Simulation summary

According to r2SCAN, ordered FrCs1.5Na0.5H3 (#8) (remark: without LO-TO splitting) has a highest zone-center phonon of 767 cm⁻¹.
According to PBEsol, Ti8PbGe3 (#44) (P = 2.5 GPa) has a lowest optical phonon at the zone centre (negative if imaginary) of 91.38 cm⁻¹.
At the r2SCAN+rVV10 level, NiPSe3 (#12) (ε_biax = +3.6% in the (001) plane) (remark: not the ground state) shows a largest spin moment on one atom of 1.392 μB, an energy relative to the unstrained cell of 25.84 meV/atom and a mean in-plane stress, positive in tension of 5.002 GPa.
According to r2SCAN, BeCdSe2 (#8) (ε_biax = -0.75% in the (010) plane) has an energy relative to the unstrained cell of 0.997 meV/atom and a mean in-plane stress, positive in tension of -0.961 GPa.